Task: estimate the r²SCAN with HSE06 band edges result for a silicon atom occupying an oxygen lattice site in HfO₂ (Pca2₁) (on the 4a site with 3 Hf + 1 O neighbours at a mean 2.21 Å, in the growth that favours it most, with chemical potentials relative to the elements of 0 eV for Si and -4.82 eV for O) (remark: not checked against measurements).
Answer: formation energy with Fermi level at valence band top (charge +3) -4.87 eV, formation energy with Fermi level at valence band top (charge +2) -1.82 eV, formation energy with Fermi level at valence band top (charge +1) 2.09 eV, formation energy with Fermi level at valence band top (charge 0) 6.01 eV, formation energy with Fermi level at valence band top (charge -1) 10.65 eV and formation energy with Fermi level at valence band top (charge -2) 15.19 eV

Q: What does hybrid DFT (HSE06) give for a potassium atom occupying a silicon lattice site in Si₂ON₂ (Cmc2₁) (with the pure elements as reservoirs) (remark: not checked against measurements)?
A: The formation energy with Fermi level at valence band top (charge -3) is 19.04 eV.

Task: estimate the hybrid DFT (HSE06) result for Au on Ga's site in alpha-Ga2O3 (R-3c) (with the pure elements as reservoirs) (remark: not checked against measurements).
Answer: formation energy with Fermi level at valence band top (charge -2) 13.98 eV

Q: What does hybrid DFT (HSE06) give for the carbon interstitial in trigonal Te (P3₁21) (with the pure elements as reservoirs) (remark: an unsure finite-size correction; a lower state may be missing; not checked against measurements)?
A: The formation energy with Fermi level at valence band top (charge -2) is 5.59 eV.

Q: What does r²SCAN with HSE06 band edges give for Pd on Zr's site in monoclinic ZrO2 (P21/c) (in the growth that favours it most, with chemical potentials relative to the elements of -0.08 eV for Pd and -9.04 eV for Zr) (remark: an unsure finite-size correction; not checked against measurements)?
A: The formation energy with Fermi level at valence band top (charge -4) is 15.89 eV.

Task: estimate the r²SCAN with HSE06 band edges result for the copper interstitial in 4H-SiC (P6₃mc) (in the growth that favours it most, with chemical potentials relative to the elements of 0 eV for Cu) (remark: a lower state may be missing; not checked against measurements).
Answer: formation energy with Fermi level at valence band top (charge +1) 3.21 eV, formation energy with Fermi level at valence band top (charge -1) 10.12 eV and formation energy with Fermi level in mid gap 4.78 eV

Q: What does r²SCAN with HSE06 band edges give for a cobalt atom occupying a zinc lattice site in ZnInGaO₄ (R3m) (in the growth that favours it most, with chemical potentials relative to the elements of 0 eV for Co and -0.85 eV for Zn) (remark: not converged with the cell's size; the defect may not keep this charge in a larger cell; an unsure finite-size correction; not checked against measurements)?
A: The formation energy with Fermi level at valence band top (charge +3) is -2.42 eV.

Task: estimate the r²SCAN with HSE06 band edges result for a tungsten atom occupying a hafnium lattice site in HfZrO₄ (P-1) (an ordered alloy, in the growth that favours it most, with chemical potentials relative to the elements of 0 eV for W and -5.11 eV for Hf) (remark: not checked against measurements).
Answer: formation energy with Fermi level at valence band top (charge +2) -5.41 eV, formation energy with Fermi level at valence band top (charge +1) -2.52 eV, formation energy with Fermi level at valence band top (charge 0) 0.87 eV, formation energy with Fermi level at valence band top (charge -1) 5.78 eV, formation energy with Fermi level at valence band top (charge -2) 10.93 eV and formation energy with Fermi level in mid gap -0.03 eV

Q: What does r²SCAN with HSE06 band edges give for As on O's site in rhombohedral BaTiO3 (R3m) (in the growth that favours it most, with chemical potentials relative to the elements of -0.18 eV for As and -4.18 eV for O) (remark: an unsure finite-size correction; not checked against measurements)?
A: The formation energy with Fermi level at valence band top (charge +5) is -6.36 eV.

Q: What does r²SCAN+rVV10 with HSE06 band edges give for the chromium interstitial in In₄AsP₃ (P-43m) (an ordered alloy, in the growth that favours it most, with chemical potentials relative to the elements of -0.4 eV for Cr) (remark: a lower state may be missing; the defect may not keep this charge in a larger cell; an unsure finite-size correction; not checked against measurements)?
A: The formation energy with Fermi level at valence band top (charge +3) is 1.11 eV.

Task: estimate the r²SCAN with HSE06 band edges result for the iron interstitial in α-Si₃N₄ (P31c) (in the growth that favours it most, with chemical potentials relative to the elements of 0 eV for Fe) (remark: a lower state may be missing; an unsure finite-size correction; not checked against measurements).
Answer: formation energy with Fermi level at valence band top (charge +3) -1.38 eV and formation energy with Fermi level at valence band top (charge -4) 25.39 eV

Q: What does r²SCAN with HSE06 band edges give for interstitial Si in zinc-blende CdS (F-43m) (in the growth that favours it most, with chemical potentials relative to the elements of 0 eV for Si) (remark: a lower state may be missing; the guest may have taken a host atom's site; an unsure finite-size correction; not checked against measurements)?
A: The formation energy with Fermi level at valence band top (charge +4) is -1.95 eV.

Task: estimate the r²SCAN with HSE06 band edges result for the tantalum interstitial in WO₃ (P2₁/c) (in the growth that favours it most, with chemical potentials relative to the elements of -5.09 eV for Ta) (remark: a lower state may be missing; an unsure finite-size correction; not checked against measurements).
Answer: formation energy with Fermi level at valence band top (charge +5) -11.96 eV and formation energy with Fermi level in mid gap -4.20 eV

Q: What does r²SCAN with HSE06 band edges give for the hydrogen interstitial in cuprite (Cu₂O) (in the growth that favours it most, with chemical potentials relative to the elements of -0.78 eV for H) (remark: not checked against measurements)?
A: The formation energy with Fermi level at valence band top (charge +1) is 0.85 eV, the formation energy with Fermi level at valence band top (charge 0) is 1.74 eV, the formation energy with Fermi level at valence band top (charge -1) is 3.39 eV and the formation energy with Fermi level in mid gap is 1.74 eV.

Task: estimate the r²SCAN with HSE06 band edges result for a gallium atom occupying a tantalum lattice site in ferroelectric LiTaO₃ (with chemical potentials relative to the elements of 0 eV for Ga and 0 eV for Ta) (remark: not checked against measurements).
Answer: formation energy with Fermi level at valence band top (charge +4) 4.29 eV, formation energy with Fermi level at valence band top (charge +3) 4.61 eV, formation energy with Fermi level at valence band top (charge +2) 6.01 eV, formation energy with Fermi level at valence band top (charge +1) 7.30 eV, formation energy with Fermi level at valence band top (charge 0) 8.94 eV and formation energy with Fermi level at valence band top (charge -1) 10.05 eV

Task: estimate the r²SCAN+rVV10 with HSE06 band edges result for a boron atom occupying a germanium lattice site in alpha-GeTe (R3m) (in the growth that favours it most, with chemical potentials relative to the elements of 0 eV for B and -0.08 eV for Ge) (remark: not checked against measurements).
Answer: formation energy with Fermi level at valence band top (charge +1) 1.88 eV, formation energy with Fermi level at valence band top (charge 0) 2.23 eV, formation energy with Fermi level at valence band top (charge -1) 2.89 eV and formation energy with Fermi level in mid gap 2.23 eV

Task: estimate the r²SCAN with HSE06 band edges result for an arsenic atom occupying an oxygen lattice site in alpha-quartz SiO₂ (in the growth that favours it most, with chemical potentials relative to the elements of -0.09 eV for As and -4.45 eV for O) (remark: not converged with the cell's size; an unsure finite-size correction; not checked against measurements).
Answer: formation energy with Fermi level at valence band top (charge +5) -3.46 eV, formation energy with Fermi level at valence band top (charge +4) -3.49 eV, formation energy with Fermi level at valence band top (charge +3) -3.00 eV and formation energy with Fermi level at valence band top (charge +2) -1.90 eV

Task: estimate the r²SCAN with HSE06 band edges result for a gold atom occupying a zinc lattice site in ZnO (in the growth that favours it most, with chemical potentials relative to the elements of 0 eV for Au and -2.18 eV for Zn) (remark: not checked against measurements).
Answer: formation energy with Fermi level at valence band top (charge +1) 2.04 eV, formation energy with Fermi level at valence band top (charge 0) 2.87 eV, formation energy with Fermi level at valence band top (charge -1) 4.52 eV and formation energy with Fermi level in mid gap 2.87 eV

Task: estimate the r²SCAN with HSE06 band edges result for the chromium interstitial in Pb₂ZrTiO₆ (R3m) (in the growth that favours it most, with chemical potentials relative to the elements of -2.4 eV for Cr) (remark: a lower state may be missing; not checked against measurements).
Answer: formation energy with Fermi level at valence band top (charge +5) -5.34 eV, formation energy with Fermi level at valence band top (charge +4) -4.78 eV, formation energy with Fermi level at valence band top (charge +3) -3.81 eV, formation energy with Fermi level at valence band top (charge +2) -1.87 eV and formation energy with Fermi level in mid gap 2.01 eV

Q: What does r²SCAN with HSE06 band edges give for interstitial Ru in cubic SrTiO3 (Pm-3m) (in the growth that favours it most, with chemical potentials relative to the elements of 0 eV for Ru) (remark: a lower state may be missing; not checked against measurements)?
A: The formation energy with Fermi level at valence band top (charge +4) is -2.19 eV, the formation energy with Fermi level at valence band top (charge +3) is -1.29 eV, the formation energy with Fermi level at valence band top (charge +2) is 0.76 eV, the formation energy with Fermi level at valence band top (charge +1) is 2.77 eV, the formation energy with Fermi level at valence band top (charge 0) is 5.28 eV and the formation energy with Fermi level in mid gap is 3.71 eV.